{"formula": "orthorhombic NbNiB", "sg": "#63", "case": "structure optimized with r2SCAN, axes chosen so that b > a > c", "xc": "r2SCAN with spin–orbit coupling + Boltzmann transport with a constant relaxation time", "remark": "the same calculation in r2SCAN missed its lab check on Hall coefficients for a constant mean free path; the mean Hall coefficient's sign depends on the scattering that is assumed; so anisotropic that a polycrystal's value can lie far from the mean", "low-field ordinary Hall constant at 295 K for a field applied along the a direction (positive if hole-like) [×10⁻¹⁰ m³/C]": -0.259, "low-field ordinary Hall constant at 295 K for a field applied along the b direction (positive if hole-like) [×10⁻¹⁰ m³/C]": -1.06, "ordinary Hall resistivity per unit field ρH/B at 295 K for weak B along c (negative for electron-like conduction) [×10⁻¹⁰ m³/C]": -1.30, "direction-averaged ordinary low-field Hall coefficient RH at 295 K (negative for electrons) [×10⁻¹⁰ m³/C]": -0.873}
{"formula": "rhombohedral ZrBr", "sg": "#166", "case": "geometry optimized at the r²SCAN level", "xc": "PBEsol + Boltzmann transport with a constant mean free path", "remark": "the same calculation in r2SCAN missed its lab check; without dispersion, so weakly bound layers or chains may lie too far apart; its Fermi surface is small, so slight doping could change this greatly; it has a gap, or nearly one, in some functional, so may be no metal; the mean Hall coefficient's sign depends on the scattering that is assumed; so anisotropic that a polycrystal's value can lie far from the mean; numerically unsure, as it hardly conducts in one direction", "low-field ordinary Hall constant at 295 K for a field applied along the a direction (positive if hole-like) [×10⁻¹⁰ m³/C]": -194, "ordinary Hall resistivity per unit field ρH/B at 295 K for weak B along c (negative for electron-like conduction) [×10⁻¹⁰ m³/C]": -0.642, "direction-averaged ordinary low-field Hall coefficient RH at 295 K (negative for electrons) [×10⁻¹⁰ m³/C]": -129}
{"formula": "C54-TiSi2", "case": "r²SCAN geometry, a < b < c setting", "xc": "PBEsol + Boltzmann transport with a constant relaxation time", "remark": "the same calculation in r2SCAN missed its lab check on Hall coefficients for a constant mean free path; the mean Hall coefficient's sign depends on the scattering that is assumed", "low-field ordinary Hall constant at 295 K for a field applied along the a direction (positive if hole-like) [×10⁻¹⁰ m³/C]": -0.035, "low-field ordinary Hall constant at 295 K for a field applied along the b direction (positive if hole-like) [×10⁻¹⁰ m³/C]": -1.32, "ordinary Hall resistivity per unit field ρH/B at 295 K for weak B along c (negative for electron-like conduction) [×10⁻¹⁰ m³/C]": -0.754, "direction-averaged ordinary low-field Hall coefficient RH at 295 K (negative for electrons) [×10⁻¹⁰ m³/C]": -0.703}
{"formula": "orthorhombic LuCd3", "sg": "#63", "case": "structure optimized with r2SCAN, axes chosen so that b > a > c", "xc": "LAK + Boltzmann transport with a constant mean free path", "remark": "the same calculation in r2SCAN missed its lab check; the mean Hall coefficient's sign depends on the scattering that is assumed", "low-field ordinary Hall constant at 295 K for a field applied along the a direction (positive if hole-like) [×10⁻¹⁰ m³/C]": -0.849, "low-field ordinary Hall constant at 295 K for a field applied along the b direction (positive if hole-like) [×10⁻¹⁰ m³/C]": 0.456, "ordinary Hall resistivity per unit field ρH/B at 295 K for weak B along c (negative for electron-like conduction) [×10⁻¹⁰ m³/C]": 1.49, "direction-averaged ordinary low-field Hall coefficient RH at 295 K (negative for electrons) [×10⁻¹⁰ m³/C]": 0.366}
{"formula": "V", "sg": "Im-3m", "xc": "RPBE + Boltzmann transport with electron-phonon scattering", "remark": "the same calculation in r2SCAN missed its lab check on Hall coefficients for a constant mean free path; the mean free path is too short for Boltzmann transport to be reliable", "ordinary Hall effect (OHE) coefficient at 295 K (weak field, negative for electrons) [×10⁻¹⁰ m³/C]": 0.751, "295 K carrier Hall mobility (phonon scattering only) [cm2/V·s]": 2.9}
{"formula": "D022 Al3Nb", "case": "geometry optimized at the r²SCAN level", "xc": "LAK + Boltzmann transport with a constant mean free path", "remark": "the same calculation in r2SCAN missed its lab check; the mean Hall coefficient's sign depends on the scattering that is assumed", "low-field ordinary Hall constant at 295 K for a field applied along the a direction (positive if hole-like) [×10⁻¹⁰ m³/C]": -1.30, "ordinary Hall resistivity per unit field ρH/B at 295 K for weak B along c (negative for electron-like conduction) [×10⁻¹⁰ m³/C]": 91.5, "direction-averaged ordinary low-field Hall coefficient RH at 295 K (negative for electrons) [×10⁻¹⁰ m³/C]": 29.6}
{"formula": "AuCu3-type YTl3", "sg": "#221", "case": "geometry optimized at the r²SCAN level", "xc": "r2SCAN with spin–orbit coupling + Boltzmann transport with a constant mean free path", "remark": "the same calculation in r2SCAN missed its lab check; the mean Hall coefficient's sign depends on the scattering that is assumed", "ordinary Hall effect (OHE) coefficient at 295 K (weak field, negative for electrons) [×10⁻¹⁰ m³/C]": 1.07}
{"formula": "orthorhombic CaAg", "sg": "#63", "case": "r2SCAN-relaxed structure, a < c < b", "xc": "r2SCAN with spin–orbit coupling + Boltzmann transport with a constant mean free path", "remark": "the same calculation in r2SCAN missed its lab check; a component's sign depends on the scattering that is assumed", "low-field ordinary Hall constant at 295 K for a field applied along the a direction (positive if hole-like) [×10⁻¹⁰ m³/C]": 0.311, "low-field ordinary Hall constant at 295 K for a field applied along the b direction (positive if hole-like) [×10⁻¹⁰ m³/C]": -0.232, "ordinary Hall resistivity per unit field ρH/B at 295 K for weak B along c (negative for electron-like conduction) [×10⁻¹⁰ m³/C]": -1.52, "direction-averaged ordinary low-field Hall coefficient RH at 295 K (negative for electrons) [×10⁻¹⁰ m³/C]": -0.479}
{"formula": "HfRhSn", "sg": "P-62m", "case": "r2SCAN structure", "xc": "PBEsol + Boltzmann transport with a constant mean free path", "remark": "the same calculation in r2SCAN missed its lab check; so anisotropic that a polycrystal's value can lie far from the mean; numerically unsure, as it hardly conducts in one direction", "low-field ordinary Hall constant at 295 K for a field applied along the a direction (positive if hole-like) [×10⁻¹⁰ m³/C]": 6.41, "ordinary Hall resistivity per unit field ρH/B at 295 K for weak B along c (negative for electron-like conduction) [×10⁻¹⁰ m³/C]": -109, "direction-averaged ordinary low-field Hall coefficient RH at 295 K (negative for electrons) [×10⁻¹⁰ m³/C]": -32.0}
{"formula": "tetragonal Pd5CdSe", "sg": "#123", "case": "geometry optimized at the r²SCAN level", "xc": "r2SCAN + Boltzmann transport with a constant mean free path", "remark": "this method missed its lab check; a component's sign depends on the scattering that is assumed; the bands' parts of the mean Hall coefficient nearly cancel, so unequal scattering could change even its sign", "low-field ordinary Hall constant at 295 K for a field applied along the a direction (positive if hole-like) [×10⁻¹⁰ m³/C]": 4.10, "ordinary Hall resistivity per unit field ρH/B at 295 K for weak B along c (negative for electron-like conduction) [×10⁻¹⁰ m³/C]": -5.06, "direction-averaged ordinary low-field Hall coefficient RH at 295 K (negative for electrons) [×10⁻¹⁰ m³/C]": 1.05}
{"formula": "MoAs2", "sg": "C2/m", "case": "r2SCAN structure, axes b < c < a", "xc": "r2SCAN + Boltzmann transport with a constant mean free path", "remark": "this method missed its lab check; a component's sign depends on the scattering that is assumed; the bands' parts of the mean Hall coefficient nearly cancel, so unequal scattering could change even its sign; so anisotropic that a polycrystal's value can lie far from the mean", "direction-averaged ordinary low-field Hall coefficient RH at 295 K (negative for electrons) [×10⁻¹⁰ m³/C]": -2.37}
{"formula": "orthorhombic KAu4Sn6", "sg": "#70", "case": "r²SCAN geometry, a < b < c setting", "xc": "PBEsol + Boltzmann transport with a constant relaxation time", "remark": "the same calculation in r2SCAN missed its lab check on Hall coefficients for a constant mean free path; so anisotropic that a polycrystal's value can lie far from the mean", "low-field ordinary Hall constant at 295 K for a field applied along the a direction (positive if hole-like) [×10⁻¹⁰ m³/C]": 6.29, "low-field ordinary Hall constant at 295 K for a field applied along the b direction (positive if hole-like) [×10⁻¹⁰ m³/C]": 10.7, "ordinary Hall resistivity per unit field ρH/B at 295 K for weak B along c (negative for electron-like conduction) [×10⁻¹⁰ m³/C]": 2.79, "direction-averaged ordinary low-field Hall coefficient RH at 295 K (negative for electrons) [×10⁻¹⁰ m³/C]": 6.59}
{"formula": "Hf3Cu4Ge2", "sg": "P-62m", "case": "r2SCAN structure", "xc": "LAK + Boltzmann transport with a constant mean free path", "remark": "the same calculation in r2SCAN missed its lab check", "low-field ordinary Hall constant at 295 K for a field applied along the a direction (positive if hole-like) [×10⁻¹⁰ m³/C]": -5.72, "ordinary Hall resistivity per unit field ρH/B at 295 K for weak B along c (negative for electron-like conduction) [×10⁻¹⁰ m³/C]": 5.53, "direction-averaged ordinary low-field Hall coefficient RH at 295 K (negative for electrons) [×10⁻¹⁰ m³/C]": -1.97}
{"formula": "tetragonal CaGa2Al2", "sg": "#139", "case": "geometry optimized at the r²SCAN level", "xc": "LAK + Boltzmann transport with a constant relaxation time", "remark": "the same calculation in r2SCAN missed its lab check on Hall coefficients for a constant mean free path; the mean Hall coefficient's sign depends on the scattering that is assumed; so anisotropic that a polycrystal's value can lie far from the mean", "low-field ordinary Hall constant at 295 K for a field applied along the a direction (positive if hole-like) [×10⁻¹⁰ m³/C]": 2.87, "ordinary Hall resistivity per unit field ρH/B at 295 K for weak B along c (negative for electron-like conduction) [×10⁻¹⁰ m³/C]": -1.89, "direction-averaged ordinary low-field Hall coefficient RH at 295 K (negative for electrons) [×10⁻¹⁰ m³/C]": 1.29}
{"formula": "Pd5AgP", "sg": "P4/mmm", "case": "r2SCAN structure", "xc": "r2SCAN with spin–orbit coupling + Boltzmann transport with a constant relaxation time", "remark": "the same calculation in r2SCAN missed its lab check on Hall coefficients for a constant mean free path", "low-field ordinary Hall constant at 295 K for a field applied along the a direction (positive if hole-like) [×10⁻¹⁰ m³/C]": -1.73, "ordinary Hall resistivity per unit field ρH/B at 295 K for weak B along c (negative for electron-like conduction) [×10⁻¹⁰ m³/C]": -1.71, "direction-averaged ordinary low-field Hall coefficient RH at 295 K (negative for electrons) [×10⁻¹⁰ m³/C]": -1.72}
{"formula": "orthorhombic Rh2B", "sg": "#62", "case": "r2SCAN-optimized geometry with lattice parameters b < a < c", "xc": "PBEsol + Boltzmann transport with a constant mean free path", "remark": "the same calculation in r2SCAN missed its lab check; a component's sign depends on the scattering that is assumed", "low-field ordinary Hall constant at 295 K for a field applied along the a direction (positive if hole-like) [×10⁻¹⁰ m³/C]": 0.810, "low-field ordinary Hall constant at 295 K for a field applied along the b direction (positive if hole-like) [×10⁻¹⁰ m³/C]": -2.33, "ordinary Hall resistivity per unit field ρH/B at 295 K for weak B along c (negative for electron-like conduction) [×10⁻¹⁰ m³/C]": 1.05, "direction-averaged ordinary low-field Hall coefficient RH at 295 K (negative for electrons) [×10⁻¹⁰ m³/C]": -0.159}
{"formula": "Ti2GeC MAX phase", "sg": "P63/mmc", "xc": "r2SCAN + Boltzmann transport with electron-phonon scattering", "remark": "this method missed its lab check on Hall coefficients for a constant mean free path", "low-field ordinary Hall constant at 295 K for a field applied along the a direction (positive if hole-like) [×10⁻¹⁰ m³/C]": -1.71, "ordinary Hall resistivity per unit field ρH/B at 295 K for weak B along c (negative for electron-like conduction) [×10⁻¹⁰ m³/C]": 0.131, "direction-averaged ordinary low-field Hall coefficient RH at 295 K (negative for electrons) [×10⁻¹⁰ m³/C]": -1.10, "phonon-limited Hall mobility at 295 K from direction-averaged transport coefficients [cm2/V·s]": 5.9}
{"formula": "orthorhombic TaRuSi", "sg": "#46", "case": "structure optimized with r2SCAN, axes chosen so that b > a > c", "xc": "r2SCAN with spin–orbit coupling + Boltzmann transport with a constant relaxation time", "remark": "the same calculation in r2SCAN missed its lab check on Hall coefficients for a constant mean free path; so anisotropic that a polycrystal's value can lie far from the mean", "low-field ordinary Hall constant at 295 K for a field applied along the a direction (positive if hole-like) [×10⁻¹⁰ m³/C]": -4.73, "low-field ordinary Hall constant at 295 K for a field applied along the b direction (positive if hole-like) [×10⁻¹⁰ m³/C]": -5.40, "ordinary Hall resistivity per unit field ρH/B at 295 K for weak B along c (negative for electron-like conduction) [×10⁻¹⁰ m³/C]": -0.310, "direction-averaged ordinary low-field Hall coefficient RH at 295 K (negative for electrons) [×10⁻¹⁰ m³/C]": -3.48}
{"formula": "monoclinic BaTl4", "sg": "#12", "case": "r2SCAN-optimized geometry with lattice parameters b < c < a", "xc": "r2SCAN with spin–orbit coupling + Boltzmann transport with a constant relaxation time", "remark": "the same calculation in r2SCAN missed its lab check on Hall coefficients for a constant mean free path", "direction-averaged ordinary low-field Hall coefficient RH at 295 K (negative for electrons) [×10⁻¹⁰ m³/C]": -3.50}
{"formula": "tetragonal Zr2Ni2Sn", "sg": "#127", "case": "geometry optimized at the r²SCAN level", "xc": "HSE06 + Boltzmann transport with a constant mean free path", "remark": "the same calculation in r2SCAN missed its lab check; the mean Hall coefficient's sign depends on the scattering that is assumed; so anisotropic that a polycrystal's value can lie far from the mean", "low-field ordinary Hall constant at 295 K for a field applied along the a direction (positive if hole-like) [×10⁻¹⁰ m³/C]": 1.28, "ordinary Hall resistivity per unit field ρH/B at 295 K for weak B along c (negative for electron-like conduction) [×10⁻¹⁰ m³/C]": 9.06, "direction-averaged ordinary low-field Hall coefficient RH at 295 K (negative for electrons) [×10⁻¹⁰ m³/C]": 3.87}
{"formula": "LaAuIn", "sg": "P-62m", "case": "r2SCAN structure", "xc": "r2SCAN + Boltzmann transport with a constant mean free path", "remark": "this method missed its lab check; so anisotropic that a polycrystal's value can lie far from the mean", "low-field ordinary Hall constant at 295 K for a field applied along the a direction (positive if hole-like) [×10⁻¹⁰ m³/C]": 3.93, "ordinary Hall resistivity per unit field ρH/B at 295 K for weak B along c (negative for electron-like conduction) [×10⁻¹⁰ m³/C]": 13.8, "direction-averaged ordinary low-field Hall coefficient RH at 295 K (negative for electrons) [×10⁻¹⁰ m³/C]": 7.21}
{"formula": "primitive tetragonal LuRh4B4", "case": "geometry optimized at the r²SCAN level", "xc": "HSE06 + Boltzmann transport with a constant mean free path", "remark": "the same calculation in r2SCAN missed its lab check", "low-field ordinary Hall constant at 295 K for a field applied along the a direction (positive if hole-like) [×10⁻¹⁰ m³/C]": -0.588, "ordinary Hall resistivity per unit field ρH/B at 295 K for weak B along c (negative for electron-like conduction) [×10⁻¹⁰ m³/C]": -3.09, "direction-averaged ordinary low-field Hall coefficient RH at 295 K (negative for electrons) [×10⁻¹⁰ m³/C]": -1.42}
{"formula": "orthorhombic TaRuB", "sg": "#51", "case": "r2SCAN-optimized geometry with lattice parameters b < c < a", "xc": "HSE06 + Boltzmann transport with a constant relaxation time", "remark": "the same calculation in r2SCAN missed its lab check on Hall coefficients for a constant mean free path; a component's sign depends on the scattering that is assumed; so anisotropic that a polycrystal's value can lie far from the mean", "low-field ordinary Hall constant at 295 K for a field applied along the a direction (positive if hole-like) [×10⁻¹⁰ m³/C]": -0.125, "low-field ordinary Hall constant at 295 K for a field applied along the b direction (positive if hole-like) [×10⁻¹⁰ m³/C]": -8.70, "ordinary Hall resistivity per unit field ρH/B at 295 K for weak B along c (negative for electron-like conduction) [×10⁻¹⁰ m³/C]": -1.39, "direction-averaged ordinary low-field Hall coefficient RH at 295 K (negative for electrons) [×10⁻¹⁰ m³/C]": -3.40}
{"formula": "hexagonal NiPdSi", "sg": "#189", "case": "geometry optimized at the r²SCAN level", "xc": "PBEsol + Boltzmann transport with a constant relaxation time", "remark": "the same calculation in r2SCAN missed its lab check on Hall coefficients for a constant mean free path; the mean Hall coefficient's sign depends on the scattering that is assumed", "low-field ordinary Hall constant at 295 K for a field applied along the a direction (positive if hole-like) [×10⁻¹⁰ m³/C]": 3.06, "ordinary Hall resistivity per unit field ρH/B at 295 K for weak B along c (negative for electron-like conduction) [×10⁻¹⁰ m³/C]": -9.85, "direction-averaged ordinary low-field Hall coefficient RH at 295 K (negative for electrons) [×10⁻¹⁰ m³/C]": -1.24}